compound & space group & system & theory & remark & result & measured \\
\hline
InGa₂Al₃P₆ & P31m & - & DFT-PBE & - & atomic volume 22 Å³ per atom & - \\
zinc-blende CdTe & - & Mg_Cd defect, 1 out of 16 & DFT (r2SCAN) & - & unit-cell edge length a 6.552 Å; average distance from the dopant site to its 4 nearest neighbors 2.797 Å; ΔV/V (per-atom volumes) -0.272 % & - \\
Al₄P₂AsSb & R3m & (11-20) slab, 8.1 Å thin film & PET-OMat-S (machine-learned potential) & - & E_surf 0.6 J/m2 & - \\
Li₃In & Fm-3m & (110) slab, 4.7 Å thin film & RPBE & - & workfunction 3.0 eV & - \\
CuSnO₂ & P4mm & Li_Cu defect, 1 out of 8 & optB88-vdW & doubtful & average DOS within approximately ±0.4 eV of the Fermi level 0.422 states/eV per atom & - \\
rutile TiO₂ & P4₂/mnm & - & DFT-PBEsol & - & unit-cell edge length a 4.594 Å; unit cell dimension c 2.943 Å & a = 4.58, c = 2.95 Å (rutile) \\
m-HfO₂ & - & Bi_Hf defect, 1 out of 8 & DFT-PBEsol & - & net μ_spin per cell 0.995 μB; max. atomic spin moment ms 0.169 μB & - \\
WMoS₃Se & R3m & Br_Se defect, biaxially strained by -1.5% in the ordered crystal's own (0001) plane, 1 out of 4 & rev-vdW-DF2 & - & substitutional energy 1.1 eV & - \\